| Compound | Space group | System | Theory | Remark | Isotropic hyperfine coupling constant of ¹⁷⁷Hf [MHz] | ¹⁷⁷Hf anisotropic hyperfine parameter b (A∥ = a + 2b) [MHz] |
|---|---|---|---|---|---|---|
| HZO | Pc | O–W defect pair (O_i–W_Hf), polar orthorhombic phase, Hf and Zr in alternate (001) planes, charge -2, spin 1, about C1 symmetry, nucleus: Hf with 7 O at 2.04 to 2.25 Å, 3.59 Å from the atom with the most spin | DD-PBE0 on HSE06 geometries | hardly checked against measurements for such a metal; the isotropic part lacks core polarization | 6.87 | 0.39 |
| HfO2 | Pca21 | N on O's site next to Ta on Hf's site, charge +1, spin 1/2, on the O site with 3 Hf at a mean 2.10 Å, about C1 symmetry, nucleus: Hf with 6 O at 2.03 to 2.24 Å and 1 N at 2.26 Å, 2.26 Å from the atom with the most spin | HSE | hardly checked against measurements for such a metal; the electron may be partly the host's own; the isotropic part lacks core polarization | -17.6 | -0.38 |
| hafnium orthosilicate | I4_1/amd | H–Si defect pair (H_i–Si_Hf), charge 0, spin 1/2, about C1 symmetry, nucleus: Hf with 8 O at 2.07 to 2.27 Å, 6.97 Å from the atom with the most spin | HSE | this charge is never the stable one; the isotropic part lacks core polarization | 1.96 | 0.12 |